When HfTi<sub>3</sub>O<sub>5</sub> (#14) is calculated with r2SCAN+U, the volume per atom is 11.5 Å3/atom.